| formula | space group | method | frequency of the lowest Γ-point optical mode (negative values denote imaginary frequencies) [cm^-1] |
|---|---|---|---|
| layered LiCoO2 | - | PET-MAD-S 1.6+D3(BJ) (machine-learned potential) | 246.4 |
| Fe3CoSi4 | R3 | MACE-MPA-0 (machine-learned potential) | 175.2 |
| PbGe7SeTe7 | Cm | PET-OMat-S (machine-learned potential) | 36.04 |
| SrAg4Sb4 | I4/m | PBEsol | 18.05 |